Computed values

Compound & Space group & Case & Method & Remark & Result \\
\hline
RbC8 & Fddd & - & r2SCAN + SOC & The undoped crystal's own electrons and holes change the coefficient by 10 μV/K or more up to 10²¹ per cm³ at 300 K, up to 10²¹ at 600 K and up to 10²¹ at 900 K, and the second set's often at heavier doping and lower temperature too. Those values, of which some even have their sign reversed, hang on the overlap, and on giving electrons and holes the same relaxation time. r2SCAN can close a real gap. HSE06 gives these bands no gap & conductivity-to-relaxation-time ratio (undoped, c direction, 300 K) 21 ×10¹⁸ per Ω m s; conductivity-to-relaxation-time ratio (undoped, c direction, 600 K) 21 ×10¹⁸ per Ω m s; conductivity-to-relaxation-time ratio (undoped, c direction, 900 K) 20 ×10¹⁸ per Ω m s \\
MgZr4Rh & P4/mmm & - & r2SCAN & - & Drude plasma frequency 3.5 eV; rms Fermi velocity √⟨v_F²⟩ 0.39 ×10⁶ m/s; sum of the spin-up and spin-down DOS at the Fermi energy 0.67 per eV per atom; electron-phonon coupling strength 0.45; electron–phonon transport coupling constant λ$_{tr}$ 0.46; λ$_{tr}$-weighted median phonon energy 12 meV \\
lead sesquioxide & Cmcm, orthorhombic & - & r2SCAN+rVV10 and r2SCAN & - & band center of the strongest IR absorption 248 cm⁻¹; IR intensity of the most intense mode 1096 km/mol; total IR intensity 4298 km/mol; highest infrared-active longitudinal optical mode frequency 560 cm⁻¹ \\
CdBeTe$_{2}$ & Cm, monoclinic & - & r2SCAN+rVV10 and r2SCAN & signs depend on the cell's orientation & piezoelectric strain tensor component d$_{31}$ -0.2 pC/N; piezoelectric strain tensor component d$_{32}$ -0.3 pC/N; piezoelectric strain tensor component d$_{33}$ 0.1 pC/N; piezoelectric strain tensor component d$_{35}$ -1.4 pC/N \\
Ti2Si & I4/mcm & - & r2SCAN & - & average on-site force constant of Ti 166 N/m; average on-site force constant of Si 202 N/m \\
Ba8SrSb6 & R-3 & at 600 K & r2SCAN+rVV10 & - & median mean free path of heat carriers 15 nm; median speed of heat-carrying phonons 1.7 km/s; median relaxation time of heat-carrying phonons 8.4 ps \\
monoclinic silicon arsenide & - & - & r2SCAN + SOC & The undoped crystal's own electrons and holes change the coefficient by 10 μV/K or more up to 10¹⁸ per cm³ at 900 K, and the second set's often at heavier doping and lower temperature too. Those values hang on the gap, and on giving electrons and holes the same relaxation time. r2SCAN usually makes a gap too narrow. HSE06 gives these bands a gap of 1.51 eV & 600 K conductivity-to-relaxation-time ratio (undoped) 0.00010 ×10¹⁸ per Ω m s; 900 K conductivity-to-relaxation-time ratio (undoped) 0.0087 ×10¹⁸ per Ω m s \\
BaCa$_{2}$In$_{6}$O$_{12}$ & P$\bar{6}$, hexagonal & CB electrons & r2SCAN + SOC & - & (S²σ/τ)_max at T = 300 K 2.2 ×10¹⁰ W/(m K² s); (S²σ/τ)_max at T = 600 K 6.0 ×10¹⁰ W/(m K² s); (S²σ/τ)_max at T = 900 K 11 ×10¹⁰ W/(m K² s) \\